Simulation summary

MgNa₂S₄Sn (space group P4̄2m, tetragonal) by PET-OMAD-S (machine-learned potential) -> volume 25.8 A^3/atom
AgAl₄CoRu₃ (space group Fmm2, orthorhombic), (001) biaxial strain, ε_∥ = +3.6%, ε_⊥ = 0 by HSE06 (remark: doubtful: the average over energy may be far from the value at the Fermi level itself, and can even change the other way) -> electronic density of states near the Fermi level (within about 0.2 eV) 0.293 states/eV per atom
HfSi₄Ti₂W (space group Pmm2, orthorhombic) by HSE06 -> electronic density of states near the Fermi level (within about 0.2 eV) 0.350 states/eV per atom
Ga2SeS (space group P21/m) by LDA -> calculated direct band gap 1.042 eV
OSn₃Zr (space group Pm3̄m, cubic) by PBEsol -> volume 20.0 A^3/atom
NiCo4Ge2 (space group R-3m), +1.5% biaxial strain in the (0001) plane, other dimensions held by HSE06 -> magnetization M 0.96 μ_B/atom
HfSe₂Te₂Zr (space group P3̄m1, trigonal) by rev-vdW-DF2 -> ΔH_f -1.10 eV per atom
CoNi₆PdPt₆ (space group Cm, monoclinic) by MACE-MPA-0 (machine-learned potential) -> bulk modulus B_0 221 GPa
Fe3Co3Pd2 (space group P4mm) by PBEsol (remark: doubtful) -> MAE (positive for easy axis) 0.035 meV atom⁻¹, magneto-crystalline anisotropy energy (MAE) per volume (positive values favour an easy axis) 0.467 MJ/m³
Nb₂SSe (space group Fmm2, orthorhombic) by r²SCAN -> volume 16.7 A^3/atom
BPt₆V₂ (space group Fm3̄m, cubic) by LDA -> magnetization M 0.55 μ_B/atom
BiGa₂O₈Sb (space group Immm, orthorhombic) by MS1 -> calculated direct band gap 0.181 eV